Computed values

Ba2PbTiO6 in Pmc21, (010) surface; r2SCAN; surface energy: 0.86 J/m2
orthorhombic Hg₄Se₃S in Pmn2₁, (110) surface; r2SCAN+rVV10 (remark: perhaps lowered by a distortion); surface energy: 0.27 J/m2
La2Si2As2P3H in P21, (10-1) surface; r2SCAN; surface energy: 0.67 J/m2
triclinic WAl₆O₁₂ in P1, (111) surface; r2SCAN (remark: may be polar); surface energy: 1.73 J/m2
monoclinic Co₂MgO₄ in P2/m, (201̄) surface, spin-restricted; r2SCAN; surface energy: 2.04 J/m2
tetragonal Mo₂LuLiO₈ in I4̄, (114) surface; r2SCAN (remark: perhaps lowered by a distortion); surface energy: 0.61 J/m2
tetragonal GaIn₄N₅ in P4₂/mnm, (100) surface; r2SCAN+rVV10; surface energy: 1.22 J/m2
cubic SnBaO₃, (211) surface; r2SCAN; surface energy: 1.40 J/m2
monoclinic PtFeKO₄ in P2/c, (100) surface; r2SCAN+U (remark: may be polar); surface energy: 1.20 J/m2
tetragonal AlBe₂AgTe₄ in I4̄2m, (101) surface; r2SCAN; surface energy: 0.40 J/m2
trigonal TaSnInO₆ in P312, (101̄1) surface; r2SCAN; surface energy: 1.29 J/m2
hexagonal TmGeO in P6₃mc, (202̄1) surface; r2SCAN (remark: may be polar); surface energy: 1.11 J/m2
Hg2PoSe in Cmmm, (010) surface; r2SCAN+rVV10; surface energy: 0.21 J/m2
monoclinic AlLiSiTe₄ in Pm, (001) surface; r2SCAN+rVV10; surface energy: 0.28 J/m2
orthorhombic NbTa₂B₂ in Cmmm, (061) surface; r2SCAN; surface energy: 3.33 J/m2
MnGeO4 in Cmmm, (110) surface; r2SCAN+U; surface energy: 1.33 J/m2
tetragonal GaTe in I4/mcm, (321) surface; r2SCAN+rVV10; surface energy: 0.33 J/m2
KLa2Sc2Ru2As2O5 in I4/mmm, (101) surface; r2SCAN; surface energy: 1.28 J/m2
tetragonal YKTe₄ in P4/nbm, (110) surface; r2SCAN+rVV10; surface energy: 0.48 J/m2
hexagonal RuZr₆Si₂ in P6̄2m, (213̄0) surface; r2SCAN; surface energy: 1.85 J/m2
Re2BeB2 in P4/mbm, (211) surface; r2SCAN; surface energy: 2.93 J/m2
monoclinic Ta₆AuLi₅Cs₁₂O₂₄ in Cm, (001) surface; r2SCAN; surface energy: 0.27 J/m2
orthorhombic WV₂Hf₂O₁₂ in Pbcn, (110) surface; r2SCAN (remark: perhaps lowered by a distortion); surface energy: 0.84 J/m2
MgCu5Cd4 in P4/m, (121) surface; r2SCAN; surface energy: 1.02 J/m2
hexagonal CaAsPO₆ in P6̄c2, (101̄0) surface; r2SCAN; surface energy: 0.72 J/m2
trigonal GaLaTeO₆ in P312, (101̄1) surface; r2SCAN (remark: may be polar); surface energy: 1.28 J/m2
aragonite-type NdBO₃, (101) surface; r2SCAN; surface energy: 0.92 J/m2
Tl2Pt3Sb2O12 in C2/m, (20-3) surface; r2SCAN+rVV10 (remark: may be polar); surface energy: 1.13 J/m2
monoclinic Zn₅Cd₃Br₁₆ in C2, (100) surface; r2SCAN; surface energy: 0.14 J/m2
rhombohedral Pd₇Mg₅Li₁₇Ge₇Te₄ in R3m, (0001) surface; r2SCAN+rVV10; surface energy: 0.38 J/m2
Sr2HfTe4 in Pbam, (011) surface; r2SCAN+rVV10; surface energy: 0.52 J/m2
tetragonal Ba₂KSiO₄F in I4/mcm, (112) surface; r2SCAN (remark: may be polar); surface energy: 1.14 J/m2